{"formula": "Nb₂W₃Mo₄", "sg": "P3̄m1", "case": "-0.5% biaxial strain in the (0001) plane", "xc": "PBEsol", "D(E) averaged from about 0.2 eV below to about 0.2 eV above EF [states/eV per atom]": 0.485, "strain energy [meV per atom]": 0.885, "average in-plane normal stress (+ tensile, − compressive) [GPa]": -2.069}
{"formula": "BaCaSr₄In₂O₂", "sg": "I4/mmm", "case": "+3.38% shear strain between [001] and [100]", "xc": "r2SCAN+D3(BJ)", "D(E) averaged from about 0.2 eV below to about 0.2 eV above EF [states/eV per atom]": 0.734, "strain energy [meV per atom]": 3.558, "shear stress [GPa]": 1.214}
{"formula": "RhIn₂", "sg": "Fm3̄m", "xc": "PBEsol", "remark": "doubtful", "D(E) averaged from about 0.2 eV below to about 0.2 eV above EF [states/eV per atom]": 0.514}
{"formula": "Zr₂SnAsTe₂", "sg": "P4̄m2", "xc": "rVV10", "D(E) averaged from about 0.2 eV below to about 0.2 eV above EF [states/eV per atom]": 0.413, "shear modulus (VRH average) [GPa]": 36.46, "Young's modulus (Voigt–Reuss–Hill average) [GPa]": 95.01, "C11 [GPa]": 111.3, "C12 [GPa]": 73.65, "C13 [GPa]": 58.73}
{"formula": "Mg3PtSi3Ge2", "sg": "P-62m", "case": "on the lattice of Mg3PtGa3Ge2", "xc": "r2SCAN", "D(E) averaged from about 0.2 eV below to about 0.2 eV above EF [states/eV per atom]": 0.293}
{"formula": "WMoSn", "sg": "I4/mmm", "case": "+0.5% biaxial strain in the (001) plane", "xc": "revTPSS", "D(E) averaged from about 0.2 eV below to about 0.2 eV above EF [states/eV per atom]": 0.349}
{"formula": "Mo₃Rh₂Co", "sg": "P6̄m2", "xc": "PBEsol+SOC", "D(E) averaged from about 0.2 eV below to about 0.2 eV above EF [states/eV per atom]": 0.981, "largest on-site spin moment [μB]": 0.524, "largest magnitude of the atomic orbital moment μL [μB]": 0.042}
{"formula": "TaVNi₆", "sg": "Cmmm", "case": "+3% uniaxial strain along [100]", "xc": "MN15-L", "D(E) averaged from about 0.2 eV below to about 0.2 eV above EF [states/eV per atom]": 0.496}
{"formula": "PdCu₄", "sg": "I4/m", "xc": "vdW-DF-C09", "D(E) averaged from about 0.2 eV below to about 0.2 eV above EF [states/eV per atom]": 0.311}
{"formula": "NbSiC₂", "sg": "R3m", "xc": "LAK", "D(E) averaged from about 0.2 eV below to about 0.2 eV above EF [states/eV per atom]": 0.438, "average Fermi velocity [10⁵ m/s]": 3.381}
{"formula": "TaGeSe2", "sg": "P-6m2", "xc": "HISS", "D(E) averaged from about 0.2 eV below to about 0.2 eV above EF [states/eV per atom]": 0.370, "average Fermi velocity [10⁵ m/s]": 5.113, "shear modulus (VRH average) [GPa]": 35.50, "Young's modulus (Voigt–Reuss–Hill average) [GPa]": 91.76, "C11 [GPa]": 150.7, "C12 [GPa]": 35.94}
{"formula": "NbIrCuAl", "sg": "F4̄3m", "xc": "MN15-L", "D(E) averaged from about 0.2 eV below to about 0.2 eV above EF [states/eV per atom]": 0.179, "average Fermi velocity [10⁵ m/s]": 1.653}